Computed values

Q: What does DFT-r2SCAN give for an atomically thin sheet of ordered W<sub>0.5</sub>Mo<sub>0.5</sub>O<sub>3</sub> (+1.2% biaxial strain in its plane) (remark: doubtful)?
A: The electron affinity χ is 7.95 eV.

Task: estimate the TPSS result for an atomically thin sheet of Mg1 O6 Sn5 (remark: doubtful).
Answer: electron affinity χ 2.13 eV